{"compound": "ScAgTe2 (scandium silver telluride)", "space_group": "P-3m1", "method": "PET-OMAD-S (machine-learned potential)", "G_VRH [GPa]": 24.36, "VRH Young's modulus [GPa]": 64.10, "C11 [GPa]": 90.18, "C12 [GPa]": 39.63, "C13 [GPa]": 44.02, "C33 [GPa]": 85.95}
{"compound": "BaTcN3 (barium technetium nitride)", "space_group": "Cmcm", "method": "DFT (PBEsol)", "G_VRH [GPa]": 36.12, "VRH Young's modulus [GPa]": 95.52, "Poisson's ratio (Hill)": 0.322, "longitudinal acoustic velocity (polycrystalline average) [km s⁻¹]": 4.859, "speed of sound (shear waves, polycrystal) [km s⁻¹]": 2.488, "Debye temperature from elastic constants [K]": 330.8}
{"compound": "intermetallic SrCd2Bi2", "space_group": "P-3m1", "method": "PET-MAD-S 1.6 (machine-learned potential)", "G_VRH [GPa]": 15.69, "VRH Young's modulus [GPa]": 41.05, "C11 [GPa]": 65.13, "C12 [GPa]": 22.71, "C13 [GPa]": 21.19, "C33 [GPa]": 60.48}
{"compound": "CsRbCaFI3", "space_group": "Imm2", "method": "PET-MAD-S 1.6 (machine-learned potential)", "G_VRH [GPa]": 8.05, "VRH Young's modulus [GPa]": 20.89, "Poisson's ratio (Hill)": 0.298, "longitudinal acoustic velocity (polycrystalline average) [km s⁻¹]": 2.676, "speed of sound (shear waves, polycrystal) [km s⁻¹]": 1.435, "Debye temperature from elastic constants [K]": 139.6}
{"compound": "Hg3In3AsP2Se3", "space_group": "Cm", "method": "DFT (PBEsol)", "G_VRH [GPa]": 21.45, "VRH Young's modulus [GPa]": 57.16, "highest zone-center phonon frequency of the computed cell [cm^-1]": 322.5, "alloy formation enthalpy from the R3m parent compounds HgInAsSe and HgInPSe [meV atom⁻¹]": 0.148, "Poisson's ratio (Hill)": 0.332, "longitudinal acoustic velocity (polycrystalline average) [km s⁻¹]": 3.579}
{"compound": "In2AlGa3As4Sb2", "space_group": "Cm", "method": "MACE-MPA-0 (machine-learned potential)", "G_VRH [GPa]": 22.83, "VRH Young's modulus [GPa]": 59.31, "highest zone-center phonon frequency of the computed cell [cm^-1]": 328.6, "alloy formation enthalpy from the Cm parent compounds InGa2As2Sb and InAl2As2Sb [meV atom⁻¹]": 4.960, "Poisson's ratio (Hill)": 0.299, "Vickers hardness predicted by an empirical model [GPa]": 3.448}
{"compound": "LaZnSi (lanthanum zinc silicide)", "space_group": "P63/mmc", "method": "PET-OMat-S (machine-learned potential)", "G_VRH [GPa]": 54.32, "VRH Young's modulus [GPa]": 130.9, "C11 [GPa]": 156.2, "C12 [GPa]": 40.20, "C13 [GPa]": 42.90, "C33 [GPa]": 109.1}
{"compound": "Co4Sb3AsS4", "space_group": "P1", "method": "PET-OMat-S+D3(BJ) (machine-learned potential)", "G_VRH [GPa]": 87.61, "VRH Young's modulus [GPa]": 216.3, "highest zone-center phonon frequency of the computed cell [cm^-1]": 380.6, "alloy formation enthalpy from the Pca21 parent compounds CoAsS and CoSbS [meV atom⁻¹]": 16.83, "Poisson's ratio (Hill)": 0.234, "longitudinal acoustic velocity (polycrystalline average) [km s⁻¹]": 5.944}
{"compound": "AsInO3", "space_group": "Pna21", "method": "MACE-MPA-0 (machine-learned potential)", "G_VRH [GPa]": 42.85, "VRH Young's modulus [GPa]": 109.4, "Poisson's ratio (Hill)": 0.277, "longitudinal acoustic velocity (polycrystalline average) [km s⁻¹]": 4.883, "speed of sound (shear waves, polycrystal) [km s⁻¹]": 2.712, "Debye temperature from elastic constants [K]": 377.2}
{"compound": "TlGa3Te4S4", "space_group": "P1", "method": "PET-OMat-S (machine-learned potential)", "G_VRH [GPa]": 9.36, "VRH Young's modulus [GPa]": 23.17, "highest zone-center phonon frequency of the computed cell [cm^-1]": 274.8, "Poisson's ratio (Hill)": 0.238, "longitudinal acoustic velocity (polycrystalline average) [km s⁻¹]": 2.288, "speed of sound (shear waves, polycrystal) [km s⁻¹]": 1.342}
{"compound": "HgCd2S2Se", "space_group": "Imm2", "method": "PET-OMAD-S (machine-learned potential)", "G_VRH [GPa]": 15.27, "VRH Young's modulus [GPa]": 42.01, "Poisson's ratio (Hill)": 0.376, "longitudinal acoustic velocity (polycrystalline average) [km s⁻¹]": 3.562, "speed of sound (shear waves, polycrystal) [km s⁻¹]": 1.589, "Debye temperature from elastic constants [K]": 180.1}
{"compound": "Pd4Cu3", "space_group": "R3", "method": "SevenNet-0 (machine-learned potential)", "G_VRH [GPa]": 31.43, "VRH Young's modulus [GPa]": 88.40, "C11 [GPa]": 217.1, "C12 [GPa]": 131.8, "C13 [GPa]": 122.4, "C33 [GPa]": 227.9}
{"compound": "KBaSeBr", "space_group": "P4/mmm", "method": "PET-OMAD-S (machine-learned potential)", "G_VRH [GPa]": 14.76, "VRH Young's modulus [GPa]": 36.94, "C11 [GPa]": 50.06, "C12 [GPa]": 26.89, "C13 [GPa]": 4.78, "C33 [GPa]": 52.43}
{"compound": "NaTlSe2 (sodium thallium selenide)", "space_group": "R-3m", "method": "PET-OMat-S (machine-learned potential)", "G_VRH [GPa]": 11.30, "VRH Young's modulus [GPa]": 30.34, "C11 [GPa]": 49.63, "C12 [GPa]": 36.62, "C13 [GPa]": 18.56, "C33 [GPa]": 46.42}
{"compound": "HfZr2VN4 (hafnium zirconium vanadium nitride)", "space_group": "P-6m2", "method": "PET-MAD-S 1.6 (machine-learned potential)", "G_VRH [GPa]": 169.7, "VRH Young's modulus [GPa]": 413.5, "C11 [GPa]": 480.1, "C12 [GPa]": 125.2, "C13 [GPa]": 107.4, "C33 [GPa]": 566.9}
{"compound": "intermetallic YScAg4", "space_group": "C2/m", "method": "SevenNet-0 (machine-learned potential)", "G_VRH [GPa]": 21.48, "VRH Young's modulus [GPa]": 58.69, "Poisson's ratio (Hill)": 0.366, "longitudinal acoustic velocity (polycrystalline average) [km s⁻¹]": 3.656, "speed of sound (shear waves, polycrystal) [km s⁻¹]": 1.680, "Debye temperature from elastic constants [K]": 205.7}
{"compound": "wurtz-stannite Ag2CdSiS4", "method": "PET-OMat-S (machine-learned potential)", "G_VRH [GPa]": 17.43, "VRH Young's modulus [GPa]": 47.24, "Poisson's ratio (Hill)": 0.355, "longitudinal acoustic velocity (polycrystalline average) [km s⁻¹]": 4.196, "speed of sound (shear waves, polycrystal) [km s⁻¹]": 1.987, "Debye temperature from elastic constants [K]": 234.8}
{"compound": "KLiSO4", "space_group": "F-43m", "method": "SevenNet-0 (machine-learned potential)", "G_VRH [GPa]": 8.39, "VRH Young's modulus [GPa]": 23.49, "C11 [GPa]": 42.38, "C12 [GPa]": 37.64, "C44 [GPa]": 18.12, "Poisson's ratio (Hill)": 0.400}
{"compound": "TaZrMo2P4 (tantalum zirconium molybdenum phosphide)", "space_group": "Pmm2", "method": "PET-OMAD-S (machine-learned potential)", "G_VRH [GPa]": 109.0, "VRH Young's modulus [GPa]": 274.1, "Poisson's ratio (Hill)": 0.257, "longitudinal acoustic velocity (polycrystalline average) [km s⁻¹]": 6.473, "speed of sound (shear waves, polycrystal) [km s⁻¹]": 3.704, "Debye temperature from elastic constants [K]": 493.0}
{"compound": "intermetallic Y2RhGa3", "space_group": "Cm", "method": "PET-OMAD-S (machine-learned potential)", "G_VRH [GPa]": 39.92, "VRH Young's modulus [GPa]": 104.2, "Poisson's ratio (Hill)": 0.306, "longitudinal acoustic velocity (polycrystalline average) [km s⁻¹]": 4.485, "speed of sound (shear waves, polycrystal) [km s⁻¹]": 2.373, "Debye temperature from elastic constants [K]": 295.3}
{"compound": "Lu2AlInO6 (lutetium aluminum indium oxide)", "space_group": "P21/c", "method": "DFT (PBEsol)", "G_VRH [GPa]": 80.60, "VRH Young's modulus [GPa]": 211.3, "Poisson's ratio (Hill)": 0.311, "longitudinal acoustic velocity (polycrystalline average) [km s⁻¹]": 5.796, "speed of sound (shear waves, polycrystal) [km s⁻¹]": 3.037}
{"compound": "ordered GaP0.8As0.2", "space_group": "Imm2", "method": "GFN1-xTB (tight binding)", "G_VRH [GPa]": 37.42, "VRH Young's modulus [GPa]": 94.55, "Poisson's ratio (Hill)": 0.263, "Vickers hardness predicted by an empirical model [GPa]": 5.651, "longitudinal acoustic velocity (polycrystalline average) [km s⁻¹]": 5.399, "speed of sound (shear waves, polycrystal) [km s⁻¹]": 3.061}
{"compound": "Mg2CdZnSe4 (magnesium cadmium zinc selenide)", "space_group": "Cm", "method": "MACE-MPA-0 (machine-learned potential)", "G_VRH [GPa]": 17.71, "VRH Young's modulus [GPa]": 47.08, "highest zone-center phonon frequency of the computed cell [cm^-1]": 265.3, "alloy formation enthalpy from the Cm parent compounds Cd3ZnSe4 and Mg3ZnSe4 [meV atom⁻¹]": 5.521, "Poisson's ratio (Hill)": 0.329, "longitudinal acoustic velocity (polycrystalline average) [km s⁻¹]": 4.091}
{"compound": "Ge5SnS4Se2", "space_group": "P-3m1", "method": "PET-OMAD-S (machine-learned potential)", "G_VRH [GPa]": 31.20, "VRH Young's modulus [GPa]": 80.71, "C11 [GPa]": 102.9, "C12 [GPa]": 31.79, "C13 [GPa]": 56.63, "C33 [GPa]": 93.00}